With HSE06 ΔSCF on r2SCAN+rVV10 geometries, we obtain for a C atom (in C3H8N; bonded to 2 H, N and C) of the adsorbed product of the step Hf(NEtMe)4 → Hf(NEtMe)3* + NEtMe* on pristine p(2×2)-reconstructed Si(100) with buckled dimers (coverage 0.85 per nm²) (remark: its lab check passed, but had no case like this; the product may have lower forms) a C 1s binding energy (referenced to the vacuum level of the adsorbate-free surface, calibrated to one measured line) of 290.41 eV.
With PBEsol ΔSCF on r2SCAN+rVV10 geometries, we obtain for a C atom (in C2H5; bonded to 3 H and C) of reacted InEt3 (split into C4H10In (on O) and C2H5 (on In)) on clean amorphous InGaZnO₄ surface (coverage 0.86 per nm²) (remark: its lab check passed, but had no case like this; one small patch, and a learned potential made the glass; other products may be lower) a C 1s binding energy (referenced to the vacuum level of the adsorbate-free surface, calibrated to one measured line) of 290.73 eV.
Calculations on a C atom (in C2H6NSi; bonded to 3 H and N; one of 2 alike) of reacted SiH3(NMe2) (split into C2H6NSi (on Ir) and 3 × H (on Ir)) on bare Ir(111) (coverage 0.98 per nm²) with RPBE ΔSCF on r2SCAN+rVV10 geometries (remark: its lab check passed, but had no case like this; other products may be lower; the hole is probably overscreened in this small cell; a charge-transfer final state, so the main line may lie higher) yield an E_B(C 1s) (E_F = 0, calibrated to one experimental line) of 286.04 eV.
With PBEsol ΔSCF on r2SCAN+rVV10 geometries, we obtain for a C atom (bonded to 3 H and Al, and to Ru of the surface; C-Al 2.11 Å, C-surface Ru 2.34 Å) of intact adsorbed AlMe3 on Ru(0001) (clean surface) (coverage 0.99 per nm²) (remark: its lab check passed, but had no case like this; at best metastable, as a reacted form is lower) an E_B(C 1s) (E_F = 0, calibrated to one experimental line) of 284.03 eV.
Calculations on a C atom (bonded to 2 H and 2 C) of intact adsorbed CpH on bare CoSi2(111), ending in a Si-Co-Si trilayer (coverage 0.91 per nm²) with RPBE ΔSCF on r2SCAN+rVV10 geometries (remark: its lab check passed, but had no case like this) yield an E_B(C 1s) (E_F = 0, calibrated to one experimental line) of 284.35 eV.
With PBEsol ΔSCF on r2SCAN+rVV10 geometries, we obtain for a C atom (bonded to 3 H and C) of intact adsorbed acetic acid on distorted cubic TaN(100) without adsorbates (coverage 0.65 per nm²) (remark: its lab check passed, but had no case like this; the thin slab distorts; the surface is metastable, as it has a lower form; the slab is probably too thin, so it may be 0.4 eV off; at best metastable, as a reacted form is lower) an E_B(C 1s) (E_F = 0, calibrated to one experimental line) of 285.77 eV.
Calculations on a C atom (bonded to 3 H and C; C-C 1.47 Å) of intact adsorbed acetone on amorphous SiO₂ after drying, with 1.4 free OH/nm² and exposed, strained Si centers (coverage 0.69 per nm²) with PBEsol ΔSCF on r2SCAN+rVV10 geometries (remark: its lab check passed, but had no case like this; one small patch, and a learned potential made the glass; the surface is metastable, as it has a lower form; at best metastable, as a reacted form is lower) yield a C 1s binding energy (referenced to the vacuum level of the adsorbate-free surface, calibrated to one measured line) of 291.73 eV.
With RPBE ΔSCF on r2SCAN+rVV10 geometries, we obtain for a C atom (bonded to 3 H and C; one of 3 alike) of gaseous triethoxyborane (B(OEt)3) (isolated molecule) a C 1s CEBE (vs. vacuum, calibrated to one measured line) of 290.46 eV and an E_B(C 1s) − E_B(C 1s of C bonded to 4 H in gas-phase CH₄) of -0.38 eV.
With r2SCAN ΔSCF on r2SCAN+rVV10 geometries, we obtain for a C atom (in CH3; bonded to 3 H, and to Al of the surface) of reacted AlMe3 (split into C2H6Al (on Al and N) and CH3 (on Al)) on clean AlN(101̄0) surface (coverage 1.08 per nm²) (remark: its lab check passed, but had no case like this; other products may be lower) a C 1s binding energy (referenced to the vacuum level of the adsorbate-free surface, calibrated to one measured line) of 287.76 eV.
Calculations on a C atom (bonded to 3 H and C) of intact adsorbed EtSH on bare NiSi(010), in the setting Pnma, whose b is the shortest axis (coverage 0.89 per nm²) with PBEsol ΔSCF on r2SCAN+rVV10 geometries (remark: its lab check passed, but had no case like this; the thin slab distorts; the surface is metastable, as it has a lower form; at best metastable, as a reacted form is lower; the hole is probably overscreened in this small cell) yield an E_B(C 1s) (E_F = 0, calibrated to one experimental line) of 285.10 eV.
Calculations on a C atom (bonded to 3 H and C; C-C 1.49 Å) of gaseous 4-methylamino-3-penten-2-one (Hacnac) (isolated molecule) with r2SCAN ΔSCF on r2SCAN+rVV10 geometries yield a C 1s CEBE (vs. vacuum, calibrated to one measured line) of 291.10 eV, an E_B(C 1s) − E_B(C 1s of C bonded to 4 H in gas-phase CH₄) of 0.26 eV, an initial-state contribution to the C 1s core-level shift relative to C bonded to 4 H in gas-phase CH₄ of 0.96 eV and a final-state relaxation contribution to the C 1s chemical shift from carbon bonded to 4 hydrogen atoms in the free CH₄ molecule of -0.70 eV.
Calculations on a C atom (bonded to 3 H and C; one of 4 alike) of intact adsorbed Si(OEt)4 on Mo(110) (clean surface) (coverage 0.89 per nm²) with PBEsol ΔSCF on r2SCAN+rVV10 geometries (remark: its lab check passed, but had no case like this; partly dissociated, with a bond stretched by over 18%; the hole is probably overscreened in this small cell; a charge-transfer final state, so the main line may lie higher) yield an E_B(C 1s) (E_F = 0, calibrated to one experimental line) of 285.63 eV.